Within r²SCAN + a Boltzmann-Landauer line model, a polycrystalline fluorite NiSi2 interconnect line with no liner (depth-to-width ratio 2, at 295 K, specularity p = 0, grain length equal to conductor width) (remark: not checked against measurements; some of the line model's inputs missed their lab checks) is found to have a resistivity from phonon scattering of 11.4 μΩ cm, a resistivity added by wall scattering (10 nm wide trench) of 10.8 μΩ cm and a resistivity added by wall scattering (20 nm wide trench) of 5.28 μΩ cm.
a lone germanium adatom on monolayer MoS$_{2}$ was studied in HSE06+D3(BJ)//r²SCAN+rVV10 (remark: not checked against measurements; functionals disagree on its spin), where its ΔE$_{ads}$ from the free atom (negative = exothermic) equals -1.444 eV.